{"formula": "freestanding (0001)-oriented film of wurtzite ZnO (P63mc, 7 cation layers thick)", "case": "2×2 cell, with 2 × (OH⁻ added on the positive face and H⁺ added on the negative face) per 36 Å² cell", "xc": "r2SCAN+rVV10", "remark": "not checked against measurements", "mean bond length in cation layer 7 (counted from the polarization's positive face) [Å]": 1.956}